First-principles data

[HSE06] (010)-oriented Ir1 Ni1 Y2 surface (P21/m), 4.1 Å thick (remark: doubtful): density of electronic states g(E) within roughly 0.2 eV on either side of the Fermi level = 0.654 states/eV per atom